First-principles data

Hg substituting for Al (site 1 of 2) in TiNbAl2 in I-4m2 (1 in 18) was studied in DFT-HSE06, where its density of states N(E) averaged over approximately EF ± 0.4 eV equals 0.464 states/eV per atom.

A neutral In-on-Al antisite (site 3 of 5) in InAl5P3As3 in P3m1 (36-atom cell) was studied in DFT-HSE06, where its density of states N(E) averaged over approximately EF ± 0.4 eV equals 0.177 states/eV per atom.

the Zr-Ti-Ir compound Zr2Ti3Ir in R-3m was studied in TM, where its density of states N(E) averaged over approximately EF ± 0.4 eV equals 1.161 states/eV per atom.

Within DFT-PBEsol, the Sb_Sn defect (site 1 of 4) in Au-Cu-Sn compound Au3CuSn4 in P-3m1 (1/24 substitution) is found to have a density of states N(E) averaged over approximately EF ± 0.4 eV of 0.358 states/eV per atom.

PtPd4InGe (platinum palladium indium germanide) in P4/mmm was studied in DFT-PBEsol, where its density of states N(E) averaged over approximately EF ± 0.4 eV equals 0.493 states/eV per atom.

the Co-Al compound Co2Al3 in P-3m1 was studied in BEEF-vdW, where its density of states N(E) averaged over approximately EF ± 0.4 eV equals 0.774 states/eV per atom.

The Rh_Cu defect in Cu-Al compound Cu2Al3 in P-3m1 (1/18 substitution) was studied in DFT-PBEsol, where its density of states N(E) averaged over approximately EF ± 0.4 eV equals 0.252 states/eV per atom.

Sr3Cu4As4 (strontium copper arsenide) in P-3m1 was studied in DFT-r2SCAN, where its density of states N(E) averaged over approximately EF ± 0.4 eV equals 0.362 states/eV per atom.

Within DFT-r2SCAN, the La_Sr defect in Sr-Au-Al-Sn compound Sr2Au4AlSn3 in P-4m2 (1/6 substitution) is found to have a density of states N(E) averaged over approximately EF ± 0.4 eV of 0.350 states/eV per atom.

Within mBEEF, Ni6In2SnSb (nickel indium tin antimonide) in P-6m2 is found to have a density of states N(E) averaged over approximately EF ± 0.4 eV of 0.572 states/eV per atom.

Within DFT-r2SCAN, ordered LaYAl1.5Ga0.5 in P-4m2 is found to have a density of states N(E) averaged over approximately EF ± 0.4 eV of 0.413 states/eV per atom and a ΔH_mix relative to LaYAl2 (Fm-3m) and LaYGa2 (Fm-3m) of 6.113 meV atom⁻¹.

The neutral V_O defect (4-fold site) in YWO4 (yttrium tungsten oxide) in Cmmm (supercell size: 24 atoms) was studied in DFT-r2SCAN, where its density of states N(E) averaged over approximately EF ± 0.4 eV equals 0.124 states/eV per atom.

Within DFT-PBEsol, the neutral V_O defect (site 2 of 4) in Cu2ZnO4 (copper zinc oxide) in R3m (supercell size: 28 atoms) is found to have a density of states N(E) averaged over approximately EF ± 0.4 eV of 0.641 states/eV per atom.

The neutral Sn_Ge defect (next to 3 Si and 1 Sn) in Sn2Si4C3Ge3 in P1 (supercell size: 24 atoms) was studied in vdW-DF2, where its density of states N(E) averaged over approximately EF ± 0.4 eV equals 0.201 states/eV per atom.

Within DFT-r2SCAN, the neutral V_P defect in ZnNb4C2P in P-6m2 (supercell size: 32 atoms) is found to have a density of states N(E) averaged over approximately EF ± 0.4 eV of 0.374 states/eV per atom.

The Hf_U defect in U2N3 (uranium nitride) in P-3m1 (1/12 substitution) was studied in DFT-r2SCAN, where its density of states N(E) averaged over approximately EF ± 0.4 eV equals 0.573 states/eV per atom, its spin polarisation in the vicinity of the Fermi level equals 89.91 %, its total spin moment per cell equals 16 μ_B and its largest atomic spin magnetic moment equals 1.595 μ_B.

The Be_Pt defect in L12 Pt3Ti (1/24 substitution) was studied in DFT-PBEsol, where its density of states N(E) averaged over approximately EF ± 0.4 eV equals 0.888 states/eV per atom.

Within vdW-DF3-opt2, the Re_Ge defect in A15 Mo3Ge (1/8 substitution) is found to have a density of states N(E) averaged over approximately EF ± 0.4 eV of 0.621 states/eV per atom.

Within r²SCAN+SOC, LaSnSe in P4/nmm is found to have a density of states N(E) averaged over approximately EF ± 0.4 eV of 0.433 states/eV per atom.

Within DFT-r2SCAN, Mn2CoB2 in Cmmm is found to have a density of states N(E) averaged over approximately EF ± 0.4 eV of 0.410 states/eV per atom, a spin polarisation in the vicinity of the Fermi level of 2.81 % and a largest atomic spin magnetic moment of 2.596 μ_B.

Within DFT-HSE06, Al substituting for Ge in CaYAuGe in F-43m (1 in 8) is found to have a density of states N(E) averaged over approximately EF ± 0.4 eV of 0.250 states/eV per atom.

Within MS1, the Rh-In-Sn compound Rh4InSn6 in I-42m is found to have a density of states N(E) averaged over approximately EF ± 0.4 eV of 0.364 states/eV per atom.

The In_Cu defect in La2CuO4 (lanthanum copper oxide) in Cmce (1/4 substitution) was studied in HISS, where its density of states N(E) averaged over approximately EF ± 0.4 eV equals 0.058 states/eV per atom.

Within DFT (LDA), the neutral As_i defect in Sc3AsS2 in Immm (supercell size: 30 atoms) is found to have a density of states N(E) averaged over approximately EF ± 0.4 eV of 0.425 states/eV per atom.